Calculated properties

With rMS-RPBEl, we obtain for a neutral cesium vacancy defect in Cs₂NaInH₆ (Fm3̄m, cubic) (40-atom supercell) (remark: doubtful) a total magnetic moment per cell of 0.241 μ_B and a largest single-site spin moment (m_max) of 0.005 μ_B.

With DD-RSH-CAM, we obtain for a substitutional copper impurity at the zinc site (site 3 of 6) in ZnSe (Cm, monoclinic) (1 in every 18 substituted) (remark: doubtful) a total magnetic moment per cell of 0.000 μ_B and a largest single-site spin moment (m_max) of 0.000 μ_B.

With PBEsol, we obtain for a substitutional manganese impurity at the titanium site in macedonite (PbTiO₃) (1 in every 8 substituted) a total magnetic moment per cell of 3 μ_B and a largest single-site spin moment (m_max) of 2.329 μ_B.

With r²SCAN, we obtain for a substitutional selenium impurity at the bromine site in CsGeBiBr₆ (P312, trigonal) (1 in every 18 substituted) a total magnetic moment per cell of 0.999 μ_B and a largest single-site spin moment (m_max) of 0.250 μ_B.

Calculations on a substitutional radium impurity at the rubidium site in RbTlS (R3m, rhombohedral) (1 in every 12 substituted) with PBEsol (remark: doubtful: the moment doesn't fit the electron count, so bands are partly filled on this k-mesh) yield a total magnetic moment per cell of 0.750 μ_B and a largest single-site spin moment (m_max) of 0.042 μ_B.

Calculations on neutral antisite selenium on the copper sublattice (next to 1 Cu, 2 S, 2 Se and 2 Zr) in Cu₂ZrSSeTe (P1̄, triclinic) (24-atom supercell) with LDA (remark: doubtful: the moment doesn't fit the electron count, so bands are partly filled on this k-mesh) yield a total magnetic moment per cell of 0.554 μ_B and a largest single-site spin moment (m_max) of 0.215 μ_B.

With PBEsol, we obtain for a neutral arsenic vacancy defect (site 1 of 2) in YScAs₂O₈ (I4̄m2, tetragonal) (36-atom supercell) a total magnetic moment per cell of 5 μ_B and a largest single-site spin moment (m_max) of 1.049 μ_B.

Calculations on a neutral native fluorine interstitial in RbAuF₆ (R3̄, rhombohedral) (24-atom supercell) with PBEsol+D3(BJ) yield a total magnetic moment per cell of 1 μ_B and a largest single-site spin moment (m_max) of 0.670 μ_B.

With AM05, we obtain for a substitutional nickel impurity at the magnesium site in MgCN₂ (R3̄m, rhombohedral) (1 in every 16 substituted) a total magnetic moment per cell of 1.998 μ_B and a largest single-site spin moment (m_max) of 1.406 μ_B.

Calculations on a neutral oxygen vacancy defect (next to 1 Mn and 1 Ta) in Ba₄MnTaO₈ (Cmmm, orthorhombic) (28-atom supercell) with mBEEF yield a total magnetic moment per cell of 8 μ_B and a largest single-site spin moment (m_max) of 4.288 μ_B.

Calculations on a substitutional zirconium impurity at the lanthanum site in LaNi₂O₄ (C2/c, monoclinic) (1 in every 4 substituted) with r²SCAN yield a total magnetic moment per cell of 3 μ_B and a largest single-site spin moment (m_max) of 0.418 μ_B.

With TASK, we obtain for the neutral fluorine interstitial in CsGeO₆I (P312, trigonal) (27-atom supercell) a total magnetic moment per cell of 1 μ_B and a largest single-site spin moment (m_max) of 0.523 μ_B.

With HSE06, we obtain for a neutral Se vacancy (next to 1 Hf and 2 Zr) in a sheet of Hf2ZrS4Se2 (27-atom cell) (remark: doubtful) a total magnetic moment per cell of 2 μ_B.

With TM, we obtain for a substitutional strontium impurity at the yttrium site (site 2 of 2) in YPS (Pnma, orthorhombic) (1 in every 16 substituted) (remark: doubtful) a total magnetic moment per cell of 0.002 μ_B and a largest single-site spin moment (m_max) of 0.000 μ_B.

With PBEsol, we obtain for neutral antisite nitrogen on the carbon sublattice (3-fold site) in K₃CuC₄N₄ (R3c, rhombohedral) (24-atom supercell) a total magnetic moment per cell of 1 μ_B and a largest single-site spin moment (m_max) of 0.179 μ_B.

With rVV10, we obtain for a substitutional palladium impurity at the silicon site in low cristobalite (SiO₂) (1 in every 8 substituted) a total magnetic moment per cell of 2.001 μ_B and a largest single-site spin moment (m_max) of 0.740 μ_B.

Calculations on Sn substituting for S in zinc-blende BeS (F-43m) (1 in 16) with optB88-vdW yield a total magnetic moment per cell of 1.997 μ_B and a largest single-site spin moment (m_max) of 0.813 μ_B.

With SCAN, we obtain for a neutral hafnium vacancy defect in K₂HfTeO₆ (Fm3̄m, cubic) (40-atom supercell) a total magnetic moment per cell of 3.931 μ_B and a largest single-site spin moment (m_max) of 0.341 μ_B.

With r²SCAN, we obtain for a substitutional tantalum impurity at the molybdenum site (site 1 of 2) in alpha-NiMoO₄ (1 in every 4 substituted) a total magnetic moment per cell of 7 μ_B and a largest single-site spin moment (m_max) of 1.640 μ_B.

Calculations on a substitutional titanium impurity at the scandium site (4-fold site) in Sc₂ZnO₄ (R3m, rhombohedral) (1 in every 8 substituted) with optPBE-vdW yield a total magnetic moment per cell of 0.998 μ_B and a largest single-site spin moment (m_max) of 0.765 μ_B.

With r²SCAN, we obtain for a neutral oxygen vacancy defect (next to 4 Y) in Y₆IrO₁₂ (R3̄, rhombohedral) (38-atom supercell) a total magnetic moment per cell of 4 μ_B and a largest single-site spin moment (m_max) of 1.034 μ_B.

Calculations on a substitutional gold impurity at the lead site (site 2 of 2) in Pb₂ZrTiO₆ (R3m, rhombohedral) (1 in every 8 substituted) with TASK yield a total magnetic moment per cell of 1 μ_B and a largest single-site spin moment (m_max) of 0.452 μ_B.

With LDA, we obtain for a neutral scandium vacancy defect in Sc₃MnAl₃Si₂ (P31m, trigonal) (27-atom supercell) (remark: not the ground state; doubtful) a total magnetic moment per cell of 5.447 μ_B.

With r²SCAN, we obtain for a substitutional cadmium impurity at the aluminum site in ScIn₂Al₂N₅ (Imm2, orthorhombic) (1 in every 10 substituted) a total magnetic moment per cell of 1 μ_B and a largest single-site spin moment (m_max) of 0.471 μ_B.

Calculations on a substitutional arsenic impurity at the tellurium site in KTlTe₂ (I4/mcm, tetragonal) (1 in every 16 substituted) with PBEsol+SOC (remark: doubtful: the moment doesn't fit the electron count, so bands are partly filled on this k-mesh) yield a total magnetic moment per cell of 0.697 μ_B, a largest single-site spin moment (m_max) of 0.216 μ_B and a largest single-atom μ_orb (magnitude) of 0.014 μ_B.

Calculations on the neutral helium interstitial in Ti₂AgAl₃ (R3̄m, rhombohedral) (24-atom supercell) with optB86b-vdW (remark: doubtful) yield a total magnetic moment per cell of 1.325 μ_B and a largest single-site spin moment (m_max) of 0.183 μ_B.

Calculations on a substitutional sodium impurity at the silicon site in Ba₃SiO₅ (I4/mcm, tetragonal) (1 in every 4 substituted) with PBEsol yield a total magnetic moment per cell of 3 μ_B and a largest single-site spin moment (m_max) of 0.467 μ_B.

Calculations on Ge substituting for Al in WCrFeAl (F-43m) (1 in 8) with r²SCAN (remark: doubtful: the run may have ended in a false, metastable or unconverged electronic or spin state) yield a total magnetic moment per cell of 33.88 μ_B.

Calculations on a substitutional copper impurity at the cadmium site (site 1 of 3) in Mg₂Cd₃STe₄ (Cm, monoclinic) (1 in every 9 substituted) with r2SCAN+rVV10 (remark: doubtful: the moment doesn't fit the electron count, so bands are partly filled on this k-mesh) yield a total magnetic moment per cell of 0.502 μ_B and a largest single-site spin moment (m_max) of 0.140 μ_B.

Calculations on a substitutional hydrogen impurity at the oxygen site in tetragonal zircon BiVO₄ (I4₁/amd, tetragonal) (1 in every 24 substituted) with r²SCAN yield a total magnetic moment per cell of 1 μ_B and a largest single-site spin moment (m_max) of 0.687 μ_B.

With r²SCAN, we obtain for a substitutional silicon impurity at the phosphorus site (site 2 of 2) in ordered GaP₀.₇₅Sb₀.₂₅ (I4̄2m, tetragonal) (1 in every 12 substituted) (remark: doubtful) a total magnetic moment per cell of 0.333 μ_B and a largest single-site spin moment (m_max) of 0.073 μ_B.

With r2SCAN+rVV10, we obtain for CsLiFeS₂ (Cmme, orthorhombic) a total magnetic moment per cell of 24 μ_B and a largest single-site spin moment (m_max) of 3.399 μ_B.